First-principles data

With optB86b-vdW on r2SCAN geometries, we obtain for aluminum diffusion by exchange with a vacancy in Ti$_{2}$CN (I4$_{1}$/amd, No. 141) (alloy with ordered site occupancy, diffusing atom at a Ti lattice site, forming a pair with a missing Ti atom) (remark: not checked against measurements; activation energies built on it missed their lab check) a 3D migration barrier of 4.25 eV and a peak energy of the highest impurity–vacancy exchange step, measured from the most strongly bound impurity–vacancy pair of 2.50 eV.

Calculations on indium incorporated on the titanium sublattice (In$_\text{Ti}$) in rutile titania with HSE06 (remark: a lower state may be missing; a charge may not be stable; not checked against measurements) yield a 0–0 transition energy for electron capture starting from charge state 0 of 3.15 eV, a relaxation energy E$_{rel}$ (electron capture, initial charge 0) of 1.26 eV, a mean phonon energy ħω for electron capture at q = 0 of 57 meV, a lower limit of the Huang-Rhys parameter for electron capture at q = 0 of 22.0, a classical barrier for electron capture by multiphonon emission at a center of charge 0 of 0.72 eV and a peak emission energy E$_{em}$ for electron capture at charge 0 (if radiative) of 1.90 eV.